{"compound": "Ge4Sn", "space_group": "Imm2", "method": "PET-MAD-S 1.6 (machine-learned potential)", "bulk modulus B_0 [GPa]": 55}
{"compound": "HfZrCl8", "space_group": "P2", "method": "PET-MAD-S 1.6+D3(BJ) (machine-learned potential)", "bulk modulus B_0 [GPa]": 12}
{"compound": "HfTiN2", "space_group": "P4/nmm", "method": "PET-OMAD-S (machine-learned potential)", "bulk modulus B_0 [GPa]": 247}
{"compound": "MoSi7C8", "space_group": "R3m", "method": "PET-MAD-S 1.6 (machine-learned potential)", "bulk modulus B_0 [GPa]": 207}
{"compound": "HgZnSe2", "space_group": "P3m1", "method": "PBEsol", "bulk modulus B_0 [GPa]": 56}
{"compound": "InAg3O2", "space_group": "R-3m", "method": "PBEsol", "bulk modulus B_0 [GPa]": 56}
{"compound": "Ba4ZrSnTi2O12", "space_group": "Pmm2", "method": "rigid-ion Morse (force field)", "remark": "doubtful", "bulk modulus B_0 [GPa]": 164}
{"compound": "ZrWSi", "space_group": "Ima2", "method": "PBEsol", "bulk modulus B_0 [GPa]": 200}
{"compound": "Pt6Li3Pd", "space_group": "Pm", "method": "PET-OMat-S (machine-learned potential)", "bulk modulus B_0 [GPa]": 149}
{"compound": "SrPd4Pt", "space_group": "Cmmm", "method": "MACE-MPA-0 (machine-learned potential)", "bulk modulus B_0 [GPa]": 104}
{"compound": "Si3As4", "space_group": "P-43m", "method": "PBE", "bulk modulus B_0 [GPa]": 58}
{"compound": "Co3NiSi2", "space_group": "Pm", "method": "MACE-MPA-0 (machine-learned potential)", "bulk modulus B_0 [GPa]": 225}
{"compound": "Hf2ZrNi3Al3", "space_group": "Amm2", "method": "PET-OMat-S (machine-learned potential)", "bulk modulus B_0 [GPa]": 136}
{"compound": "FeCoPt2", "space_group": "Pmmm", "method": "EAM (force field)", "bulk modulus B_0 [GPa]": 224}
{"compound": "Ga6PAs5", "space_group": "P3m1", "method": "MACE-MPA-0+D3(BJ) (machine-learned potential)", "bulk modulus B_0 [GPa]": 79}
{"compound": "K2TlBi3S6", "space_group": "C2/m", "method": "PBEsol", "remark": "doubtful: it relaxed to a cell whose proportions differ from the given one's by over 8%", "bulk modulus B_0 [GPa]": 44}
{"compound": "MnFe2Ni3", "space_group": "Pmmm", "method": "MEAM (force field)", "bulk modulus B_0 [GPa]": 174}
{"compound": "Cu2InAlO4", "space_group": "C2/m", "method": "PBE", "bulk modulus B_0 [GPa]": 139}
{"compound": "NaYBi", "space_group": "I4/mmm", "method": "PBE", "bulk modulus B_0 [GPa]": 36}
{"compound": "Bi2Sb4Te9", "space_group": "P-3m1", "method": "PBE+D3(BJ)", "bulk modulus B_0 [GPa]": 39}
{"compound": "PtCoNi2Al4", "space_group": "P4mm", "method": "SevenNet-l3i5 (machine-learned potential)", "bulk modulus B_0 [GPa]": 172}
{"compound": "Li2AlInTe4", "space_group": "I-4", "method": "MACE-MPA-0 (machine-learned potential)", "bulk modulus B_0 [GPa]": 26}
{"compound": "KRbNiO2", "space_group": "Cmcm", "method": "SevenNet-0+D3(BJ) (machine-learned potential)", "bulk modulus B_0 [GPa]": 29}
{"compound": "Sn5SeTe4", "space_group": "R-3m", "method": "PET-OMat-S (machine-learned potential)", "bulk modulus B_0 [GPa]": 40}
{"compound": "RuFe2Ni", "space_group": "P4/mmm", "method": "PET-OMat-S (machine-learned potential)", "bulk modulus B_0 [GPa]": 163}
{"compound": "InGaAl2O6", "space_group": "R3", "method": "MACE-MPA-0 (machine-learned potential)", "bulk modulus B_0 [GPa]": 195}
{"compound": "SrCdF4", "space_group": "R-3m", "method": "PET-MAD-S 1.6 (machine-learned potential)", "bulk modulus B_0 [GPa]": 91}
{"compound": "In2Al5", "space_group": "R-3m", "method": "MACE-MPA-0 (machine-learned potential)", "bulk modulus B_0 [GPa]": 53}
{"compound": "AgLiS", "space_group": "F-43m", "method": "PET-OMAD-S (machine-learned potential)", "bulk modulus B_0 [GPa]": 55}
{"compound": "GaAl4As3Sb2", "space_group": "R3m", "method": "PBE", "bulk modulus B_0 [GPa]": 58}
{"compound": "Zn4ZrP2As2", "space_group": "P4/mmm", "method": "PBEsol", "bulk modulus B_0 [GPa]": 85}
{"compound": "B1 cadmium oxide", "method": "r2SCAN", "bulk modulus B_0 [GPa]": 149, "observed": "bulk modulus 140 GPa"}